Calculated properties

formula & space group & case & measured & theory & remark & E$_{form}$ [eV/atom] \\
\hline
Hg3Zn2SeTe4 & R3m & - & - & DFT (LDA) & doubtful: it includes the strain energy of another functional's geometry & -0.2 \\
LiGaO2 & P41212 & - & - & MACE-MPA-0 (machine-learned potential) & - & -2.2 \\
NiCuAl & P3m1 & - & - & DFT-PBEsol & - & -0.1 \\
Ti3Zn3N & Fd-3m & - & - & DFT-PBEsol & - & -0.8 \\
α-lithium oxide & - & - & formation enthalpy -596 kJ/mol (298 K) & PBE+D3(BJ) & - & -2.0 \\
Al$_2$GaP$_2$As & Imm2 & - & - & DFT-PBE & doubtful: it includes the strain energy of another functional's geometry & -0.5 \\
Al$_2$TeSe & - & two-dimensional (2D) nanosheet & - & DFT-r2SCAN & - & -0.6 \\
Ta$_2$WRu & P4/mmm & - & - & DFT-PBEsol & - & -0.3 \\
Si3C & Pmn21 & - & - & PET-OMat-S (machine-learned potential) & - & 0.1 \\
Ni3IrSi4 & Pm & - & - & PET-OMat-S (machine-learned potential) & - & -0.5 \\
Pd2GeSi & Pmc21 & - & - & WC & doubtful: it includes the strain energy of another functional's geometry & -0.5 \\
ZrTi & C2/m & - & - & MACE-MPA-0 (machine-learned potential) & - & 0.1 \\
1T-hafnium diselenide & - & two-dimensional (2D) nanosheet, 1 layer thick & - & DFT (LDA) & - & -1.3 \\
Au$_2$PTe$_3$I$_2$ & Pm & - & - & DFT (LDA) & doubtful: it includes the strain energy of another functional's geometry & -0.1 \\
Hf$_4$PtS$_8$Se$_2$ & - & two-dimensional (2D) nanosheet & - & DFT-PBE & - & -1.3 \\
Mo4SSeTe6 & Pm & - & - & rev-vdW-DF2 & - & -0.4 \\